Computed values

Q: What does SCAN give for tetragonal lead titanium zirconium oxide (Pb2TiZrO6) (P4mm) (remark: doubtful: it includes the strain energy of another functional's geometry)?
A: The E_form is -2.65 eV per atom.

Task: estimate the SevenNet-0 (machine-learned potential) result for rhombohedral cadmium metasilicate (R-3).
Answer: E_form -2.01 eV per atom
Experiment gives CdSiO3 (phase not stated) a formation enthalpy of -1189 kJ/mol (298 K).

Task: estimate the r2SCAN result for TiPd2O6 (P-31m).
Answer: E_form -1.34 eV per atom

Q: What does HSE06+D3(BJ) give for Nb3VO10 (Pm)?
A: The E_form is -2.55 eV per atom.

Task: estimate the PBEsol result for MgSrAu2Zn2 (P-3m1).
Answer: E_form -0.52 eV per atom

Task: estimate the PBEsol result for Ba2SrNSb (P4/mmm).
Answer: E_form -0.90 eV per atom

Task: estimate the r2SCAN result for orthorhombic Ti4PdAg intermetallic (Cmmm).
Answer: E_form -0.24 eV per atom

Q: What does r²SCAN+rVV10 give for cubic MgScNi4 intermetallic (F-43m)?
A: The E_form is -0.38 eV per atom.

Task: estimate the PET-OMAD-S (machine-learned potential) result for trigonal Ta6CN2 (P312).
Answer: E_form -0.96 eV per atom

Task: estimate the rev-vdW-DF2 result for P2Se (P21/m).
Answer: E_form -0.01 eV per atom

Task: estimate the HSE06 result for monoclinic LiAgAl2TeSe3 (Cm).
Answer: E_form -0.89 eV per atom

Q: What does PET-OMat-S (machine-learned potential) give for hexagonal NiAg2Sn2 intermetallic (P-6m2)?
A: The E_form is -0.07 eV per atom.

Q: What does r2SCAN give for Rb2AgNbO4 (I-42m)?
A: The E_form is -1.94 eV per atom.

Task: estimate the PBEsol result for HgZn3Se2Te2 (Pm).
Answer: E_form -0.42 eV per atom

Q: What does vdW-DF-cx give for tetragonal Ti3Fe2Ga intermetallic (P4/mmm)?
A: The E_form is -0.46 eV per atom.

Task: estimate the MS2 result for CdHg3Se4 (I-42m) (remark: doubtful: it includes the strain energy of another functional's geometry).
Answer: E_form -0.27 eV per atom